Compound	Space group	Case	Method	Calculated maximum bandgap in the neighbourhood of the Fermi energy [eV]	Calculated occupied-unoccupied gap [eV]
Al<sub>3</sub>B<sub>2</sub>P<sub>5</sub>	R3m, no. 160	cadmium-for-aluminum substitution (Cd<sub>Al</sub>) (site 2 of 3), substitution level 1/9	DFT (r2SCAN)	0.767	0.000
Ta<sub>2</sub>WMo<sub>2</sub>S<sub>10</sub>	-	neutral tungsten-on-tantalum antisite defect (W<sub>Ta</sub>) (site 1 of 2) in a sheet, 30-atom simulation cell	r2SCAN+D3(BJ)	1.209	0.000